YbAgBi (P6$_{3}$mc), n-type conduction by r2SCAN + SOC (remark: The undoped crystal's own electrons and holes change the coefficient by 10 μV/K or more up to 10²¹ per cm³ at 300 K, up to 10²¹ at 600 K and up to 10²¹ at 900 K, and the second set's often at heavier doping and lower temperature too. Those values hang on the overlap, and on giving electrons and holes the same relaxation time. r2SCAN can close a real gap) → highest power factor normalised by the relaxation time at room temperature 17 ×10¹⁰ W/(m K² s), highest power factor normalised by the relaxation time at 600 K 51 ×10¹⁰ W/(m K² s), highest power factor normalised by the relaxation time at 900 K 85 ×10¹⁰ W/(m K² s)
Ba$_{2}$CuPO (P2$_{1}$/m) by DFT-r2SCAN → specific heat capacity at constant volume c$_{V}$ (T = 298 K) 0.305 kJ/(kg K)
CaCdGe (P$\bar{6}$2m) by DFT-r2SCAN → one-dimensional rms displacement of Ca atoms at 298 K 0.097 angstrom, one-dimensional rms displacement of Cd atoms at 298 K 0.105 angstrom, one-dimensional rms displacement of Ge atoms at 298 K 0.091 angstrom
δ1-MoN, 600 K by DFT-r2SCAN → cubic-to-harmonic force ratio in percent at classical thermal displacements 25, % of heat-carrying phonon scattering from 4ph processes 4, wave-like tunneling share of κ$_{L}$ in percent 3